transition-state theory on r2SCAN+rVV10 gives (dimethylamino)dimethyl(octyl)silane adsorbed on clean (100)-oriented TiN surface (A = 1.78 nm², P = 10 Pa) (remark: not checked against measurements; crowded by its periodic images) a base-10 logarithm of the equilibrium fractional coverage of the intact adsorbate at 250 °C, without reactions of -0.2. transition-state theory on rev-vdW-DF2//r2SCAN+rVV10 predicts that tetrakis(dimethylamido)hafnium adsorbed on a full inhibitor layer of butyltrihydroxysilane (bound by Si(nBu)(OH)3 + OH* → SiC4H11O3* + H2O; 4.2 per nm²), less one molecule per cell, on amorphous HfO₂ surface with an OH density of 6.7 nm⁻² (A = 1.19 nm², P = 10 Pa) (remark: not checked against measurements; one patch of a glass that a learned potential made; the reference layer relaxed to a lower form; with estimated vibrations) has a base-10 logarithm of the equilibrium fractional coverage of the intact adsorbate at 250 °C, without reactions of -7.6. transition-state theory on rev-vdW-DF2//r2SCAN+rVV10 predicts that bis(hexafluoroacetylacetonato)copper adsorbed on a full inhibitor layer of (dimethylamino)trimethylsilane (bound by SiMe3(NMe2) + H* → SiC3H9* + C2H7N; 2.8 per nm²) on amorphous SiO2 with 4.1 OH per nm² (1.45 nm² cell, gas at 10 Pa) (remark: not checked against measurements; crowded by its periodic images; one patch of a glass that a learned potential made; the slab has a lower form; with estimated vibrations) has a base-10 logarithm of the equilibrium fractional coverage of the intact adsorbate at 250 °C, without reactions of -8.9. transition-state theory on rev-vdW-DF2//r2SCAN+rVV10 gives bis(cyclopentadienyl)nickel adsorbed on a full inhibitor layer of aniline (bound by aniline → C6H6N* + ½ H2; 1.9 per nm²) on bare Ru(0001) (1.57 nm² cell, gas at 10 Pa) (remark: not checked against measurements; with estimated vibrations) a base-10 logarithm of the equilibrium fractional coverage of the intact adsorbate at 250 °C, without reactions of -6.4. transition-state theory on rev-vdW-DF2//r2SCAN+rVV10 predicts that HfCl4 adsorbed on a full inhibitor layer of bis(dimethylamino)dimethylsilane (bound by SiMe2(NMe2)2 → SiC4H12N* + C2H6N*; 1.3 per nm²) on pristine cubic TaN(100), distorted (A = 1.54 nm², P = 10 Pa) (remark: not checked against measurements; its electronic state is in doubt; the ideal slab's distortion is peculiar to this cell; with estimated vibrations) has a base-10 logarithm of the equilibrium fractional coverage of the intact adsorbate at 250 °C, without reactions of -2.4. transition-state theory on rev-vdW-DF2//r2SCAN+rVV10 predicts that H2O adsorbed on a full inhibitor layer of octylphosphonic acid (bound by OctPO3H2 → PC8H18O3* + ½ H2; 5.4 per nm²) on bare copper(111) (A = 1.48 nm², P = 10 Pa) (remark: r2SCAN+rVV10 missed its lab check on layers' densities and losses; includes a rearrangement of the surface) has a base-10 logarithm of the equilibrium fractional coverage of the intact adsorbate at 250 °C, without reactions of -12.8. transition-state theory on rev-vdW-DF2//r2SCAN+rVV10 gives tetrakis(dimethylamido)hafnium adsorbed on a full inhibitor layer of butanethiol (bound by BuSH → C4H9S* + ½ H2; 7.0 per nm²), less one molecule per cell, on bare rhodium(111) (A = 0.99 nm², P = 10 Pa) (remark: not checked against measurements; its electronic state is in doubt; r2SCAN+rVV10's magnetism here may be an artefact; the reference layer relaxed to a lower form; with estimated vibrations) a base-10 logarithm of the equilibrium fractional coverage of the intact adsorbate at 250 °C, without reactions of -10.5. transition-state theory on r2SCAN+rVV10 gives MoCl5 adsorbed on a full inhibitor layer of butylphosphonic acid (bound by BuPO3H2 → PC4H10O3* + ½ H2; 4.8 per nm²), less one molecule per cell, on bare platinum(111) (A = 1.67 nm², P = 10 Pa) (remark: not checked against measurements; the reference layer relaxed to a lower form; with estimated vibrations) a base-10 logarithm of the equilibrium fractional coverage of the intact adsorbate at 400 °C, without reactions of 0.0. transition-state theory on r2SCAN+rVV10 predicts that MoF6 adsorbed on a full inhibitor layer of butanethiol (bound by BuSH → C4H9S* + ½ H2; 6.1 per nm²), less one molecule per cell, on bare tungsten(110) (A = 1.48 nm², P = 10 Pa) (remark: not checked against measurements; the inhibitors move aside, over an unknown barrier; the reference layer relaxed to a lower form; with estimated vibrations) has a base-10 logarithm of the equilibrium fractional coverage of the intact adsorbate at 400 °C, without reactions of 0.0. transition-state theory on r2SCAN+rVV10 gives tricarbonyl(2,3-dimethylbutadiene)ruthenium adsorbed on H/4H-SiC(0001) (one H on every first-layer Si) (A = 0.98 nm², P = 10 Pa) (remark: not checked against measurements; on the hexagonally stacked one of this polytype's two terraces) a base-10 logarithm of the equilibrium fractional coverage of the intact adsorbate at 250 °C, without reactions of -10.2. transition-state theory on optB88-vdW//r2SCAN+rVV10 gives MoO2Cl2 adsorbed on a full inhibitor layer of (dimethylamino)trimethylsilane (bound by SiMe3(NMe2) + H* → SiC3H9* + C2H7N; 3.3 per nm²) on Si-OH/Ge-H-terminated Si₀.₅Ge₀.₅(100), every dimer having OH on its Si and H on its Ge, on alternate sides of the row (A = 1.22 nm², P = 10 Pa) (remark: not checked against measurements; one random arrangement of the alloy; with estimated vibrations) a base-10 logarithm of the equilibrium fractional coverage of the intact adsorbate at 400 °C, without reactions of -9.3. transition-state theory on rev-vdW-DF2//r2SCAN+rVV10 gives H2O adsorbed on a full inhibitor layer of 2,2,6,6-tetramethyl-3,5-heptanedione (enol) (bound by Hthd + NH2* → C11H19O2* + NH3; 1.7 per nm²) on amorphous Si3N4 with 4.3 NH2 and 4.3 NH per nm² (1.16 nm² cell, gas at 10 Pa) (remark: r2SCAN+rVV10 missed its lab check on layers' densities and losses; one patch of a glass that a learned potential made; the slab has a lower form) a base-10 logarithm of the equilibrium fractional coverage of the intact adsorbate at 250 °C, without reactions of -9.3. transition-state theory on r2SCAN+rVV10 predicts that bis(ethylcyclopentadienyl)ruthenium adsorbed on a full inhibitor layer of 3-hexyne (bound by hexyne + H* → C6H11*; 2.7 per nm²) on amorphous MoO3 with 4.1 OH per nm² (a model of molybdenum's native oxide) (1.46 nm² cell, gas at 10 Pa) (remark: not checked against measurements; one patch of a glass that a learned potential made; with estimated vibrations) has a base-10 logarithm of the equilibrium fractional coverage of the intact adsorbate at 250 °C, without reactions of -8.6.